First-principles data

Cd3ZnS2Se2 (Cmm2, No. 35), Zn_Cd[0] defect (site 1 of 2), simulation box of 32 atoms by HSE06 → calculated widest gap near the Fermi level 1.890 eV, calculated gap between filled and empty levels 1.890 eV